revPBE predicts that C1 Nb2 Si1 (R-3m) has a density of states within about 0.2 eV of the Fermi level of 0.681 states/eV per atom and a mean Fermi velocity of 4.678 10⁵ m/s.
PBEsol gives Heusler Ni2ZnGe (at p = 3 GPa) a density of states within about 0.2 eV of the Fermi level of 0.455 states/eV per atom and a mean Fermi velocity of 6.617 10⁵ m/s.
vdW-DF-cx gives Mo1 Re1 Se4 (P-6m2) a density of states within about 0.2 eV of the Fermi level of 0.616 states/eV per atom, a spin polarisation near the Fermi level of 21.02 % and a largest spin moment on one atom of 0.412 μB.
PBE gives As1 Br1 Ta4 (P4mm) a density of states within about 0.2 eV of the Fermi level of 0.677 states/eV per atom.